Computed values

Crystal, Symmetry, Case, Functional, Remark, Result
amorphous Al2Ba2O5 on GaN, -, -, r2SCAN with hybrid band edges, a learned potential made the glass; this method failed a lab check: barrier for electrons, Ec(Al2Ba2O5) - Ec(GaN) 1.71 eV
cubic ScS(100)/rhombohedral GeTe(11-20) interface, -, -, r2SCAN+rVV10, this method failed a lab check: work of separation, work of separation 0.801 J/m²
Y3NiRh2Al3, P-62m, "(20-21) surface, no spin", PBEsol, -, surface energy per unit area 1.53 J/m²
"cubic TiN(100)/tetragonal WB(112) interface, coincidence cell 2", -, -, r2SCAN+rVV10, -, work of separation 2.61 J/m²; minimum atom–atom distance between film and substrate 2.09 angstrom; contact potential difference -1.95 eV
Si0.03125Ge0.96875/ZnSe on In0.125Ga0.875As(110), -, -, HSE06 with spin–orbit coupling, this method failed a lab check: barrier for electrons, Ec(ZnSe) - Ec(Si0.03125Ge0.96875) 0.112 eV
"cubic PdCu3(100)/cubic CuI(100) interface, coincidence cell 2", -, -, r2SCAN+rVV10, this method failed a lab check: work of separation, work of separation 1.39 J/m²
Fm-3m Ac(111) on Fm-3m SrF2(111), -, -, r2SCAN+rVV10, -, minimum atom–atom distance between film and substrate 2.65 angstrom; interfacial dipole 1.47 eV
Cu3Au-type NbIr3(100)/cubic perovskite KTaO3(100) interface, -, -, r2SCAN+rVV10, -, minimum atom–atom distance between film and substrate 1.98 angstrom; interfacial dipole 3.00 eV
VSi2 on ZnS(110), -, -, r2SCAN, -, specific interface energy γi 1.71 J/m²
"cubic ZnGa2O4(111)/orthorhombic MgB7(001) interface, coincidence cell 2", -, -, r2SCAN+rVV10, -, work of separation 3.07 J/m²; minimum atom–atom distance between film and substrate 1.43 angstrom; interfacial dipole -2.69 eV
3R-AlCuO2, -, -, r2SCAN+U, -, formation energy per atom -2.38 eV atom⁻¹
dilute alloy of Pd in Cu, -, -, r2SCAN, -, slope of SFE versus solute concentration 0.920 mJ/m² per at.%; stacking-fault formation energy per unit area in the pure metal 51.1 mJ/m²; misfit volume ΔV 4.03 Å3
Cr(110) on TiC(001) (rock salt structure), -, -, r2SCAN+rVV10, -, work of separation 3.47 J/m²; work of adhesion (lesser of the work of separation and twice the metal surface energy) 3.47 J/m²; angle of contact 83.8 deg; vertical distance across the interface 1.61 angstrom
Be3CoNi2, "P4/mmm, tetragonal", -, r2SCAN, -, density 6.55 g/cm³; formation energy with respect to competing phases 10 meV/atom; E_coh 4.63 eV atom⁻¹; total density of states (TDOS) at EF 0.28 per eV per atom
P63/mmc Tm(0001) on Fm-3m MgO(100), -, -, r2SCAN+rVV10, -, minimum atom–atom distance between film and substrate 2.29 angstrom; interfacial dipole 2.08 eV
C2/m ZnV2O6(001) on I4/mcm TlInSe2(110), -, -, r2SCAN+rVV10, -, work of separation 0.386 J/m²; minimum atom–atom distance between film and substrate 2.46 angstrom; interfacial dipole 1.83 eV